Computed values

According to DFT (r2SCAN), a Ga atom (with a share of the trapped electrons; neighbours O at 1.88, 1.90 and 1.91 Å; nearest metal Ga at 2.41 Å; 4.21 Å from the defect) at interstitial H (charge -1; as a hydroxyl; nearest metals Zn at 2.2 Å, Zn at 2.5 Å, Ga at 2.7 Å, Ga at 2.8 Å and Ga at 3.0 Å) in amorphous GaZnO_x (Ga/Zn = 1/1) (remark: a learned potential made the glass; metals trap two of the electrons) has an additional s electron count in the atom's sphere compared with its defect-free value of 0.10.